Within DFT-PBEsol, Ru₂CaSb₂ in I4/mmm is found to have a volume per atom of 21 Å3/atom.

Within DFT (r2SCAN), Hf4AlC2As in P-6m2 is found to have a mean density of states in a window of roughly ±0.2 eV centred on EF of 0.393 states/eV per atom.

TiGeAs in I4mm was studied in PBEsol+DMFT, where its maximum long-time d-shell magnetic moment in the paramagnetic phase equals 0.000 μB, its largest equal-time local magnetic moment of any d shell equals 1.634 μB and its mass enhancement factor equals 1.108.

Al₂Se₂Te in I4₁md was studied in vdW-DF-cx, where its heat of formation equals -0.7 eV per atom.

Within hybrid DFT (HSE06), Ta2NbC2 in C2/c is found to have a calculated Eg of 0.0 eV.

Within r2SCAN+SOC, Y₄PAsBi₂ in P2/m is found to have a volume per atom of 27 Å3/atom.

Within rMS-RPBEl, dinickel boride in P6₃/mmc is found to have a calculated Eg of 0.0 eV. As measured, Ni2B (I4/mcm) has a band gap of 0 eV (metallic, no gap).

Within DFT-PBEsol, PtHfZr in P4/nmm is found to have a volume per atom of 19 Å3/atom.

Ga₂CoY in Cmcm was studied in MACE-MPA-0 (machine-learned potential), where its modulus of rigidity (Hill average) equals 44.72 GPa, its Young's modulus (Voigt–Reuss–Hill average) equals 114.4 GPa, its isotropic Poisson ratio (VRH) equals 0.279, its longitudinal sound speed in the polycrystalline material equals 4.591 km/s, its speed of sound (shear waves, polycrystal) equals 2.541 km/s and its Debye temperature ΘD from the average sound velocity equals 326.4 K.

Within DFT (r2SCAN), MgSrBaAs₂ in Cmc2₁ (remark: without LO-TO splitting) is found to have a maximum zone-center phonon frequency (no LO-TO splitting) of 269 cm^-1.

Within DFT (LDA), Cu3AsSe4 in P-43m (at 1 GPa) is found to have a mean density of states in a window of roughly ±0.2 eV centred on EF of 0.391 states/eV per atom.

Within hybrid DFT (HSE06), ZnPd₂Sc₂ in Immm (remark: doubtful: it includes the strain energy of another functional's geometry) is found to have a heat of formation of -0.9 eV per atom.

CsLiZn2P2 in P-3m1 was studied in vdW-DF, where its volume per atom equals 23 Å3/atom.

CdIn2SnN4 in I-42m (on the lattice of CdIn2GeN4) was studied in DFT (r2SCAN), where its minimum optical phonon frequency ω_min at the Γ point (imaginary modes negative) equals 107.1 cm^-1.

Within DFT-PBEsol, CuPdSc₂ in P4/mmm (remark: doubtful) is found to have a basal-plane resistivity due to electron-phonon scattering at room temperature of 17.34 μΩ cm and a λep of 0.466.

Heusler GaCo₂Fe was studied in DFT-PBEsol (remark: without LO-TO splitting), where its maximum zone-center phonon frequency (no LO-TO splitting) equals 265 cm^-1.